Computed values

Q: What does py-sc-fermi, on r²SCAN's energies with HSE06's band edges give for CaTi2O5 in Pbam (put: donor, on: anion, density: saturated, kelvin: 300, level: hse06-edges) (remark: or more)?
A: The log10 of the dissolved n-type dopant concentration (atoms/cm³) is 21.4.

Task: estimate the r2SCAN meta-GGA result for Sr5CaIr4O18 in Pc.
Answer: max. atomic moment 0.97 μB, net magnetization 0.00 T and energy change from FM to the most stable non-FM ordering -78 meV per magnetic atom

Q: What does r²SCAN+rVV10 give for Pb3CdS4 in R-3m?
A: The calculated bandgap is 0.85 eV.

Task: estimate the r²SCAN+rVV10 result for the (01-18) surface of NaLiSc2Te4 in R-3m.
Answer: γ_surf 0.42 J m-2

Q: What does HSE06 hybrid DFT give for Ca20Si8O33(CO3)3 in P1?
A: The calculated smallest direct band-gap energy Eg,dir is 4.78 eV.

Q: What does r²SCAN (on a learned potential's structures, which DFT didn't relax again where its forces were small, with any size correction from that potential's own relaxations) give for rock-salt CaO in Fm-3m (ion: H, by: interstitial, directions: 1)?
A: The diffusion barrier of interstitial hydrogen along the most favourable path is 0.65 eV.

Q: What does r2SCAN meta-GGA give for AgNb3S6 in P63/mcm?
A: The enthalpy of formation is -1.12 eV per atom.

Q: What does r2SCAN meta-GGA give for ZnBe2O3 in Cmc21?
A: The electron density-of-states effective mass is 0.46 m_e, the valence-band DOS effective mass is 6.95 m_e, the minimum CB to CB+1 separation ΔE_min around the CBM is 3.53 eV, the lightest principal electron mass is 0.45 m_e, the m*e along the heaviest axis is 0.47 m_e and the splitting between the spin-up and spin-down conduction band minima is 0.00 eV.